DFT results

| Formula | Space group | Case | Theory | Remark | ΔE_sub [eV] |
|---|---|---|---|---|---|
| trigonal TiSnS₂Se₂ | P3̄m1 | Nb at the Ti position, 1 in 4 | MS1 | doubtful: it includes the strain energy of another functional's geometry | 1.3 |
| BaTiS4 | C2/c | Zr substituting for Ti, 1 in 8 | MACE-MPA-0 (machine-learned potential) | - | -0.5 |
| triclinic CdHgZn₂Se₄ | P1 | Cu at the Zn position (site 2 of 2), 1 in 8 | MACE-MPA-0 (machine-learned potential) | - | 1.0 |
| hexagonal Ta₅As₂P₃ | P6̄m2 | Si at the As position, 1 in 6 | PET-OMat-S (machine-learned potential) | - | 0.8 |